gas-phase dissociative electron attachment e⁻ + SiCl(OMe)3 → Si(OMe)3⁻ + Cl; CCSD(T)//ωB97X-D3(BJ) (remark: not checked against measurements); thermodynamic threshold (T = 0 K): 3.75 eV
gas-phase dissociative ionization e⁻ + MgCp2(NH3) → MgCp2⁺ + NH3 + 2 e⁻; PBE0-D3(BJ)//ωB97X-D3(BJ) (remark: not checked against measurements); thermodynamic threshold (T = 0 K): 8.16 eV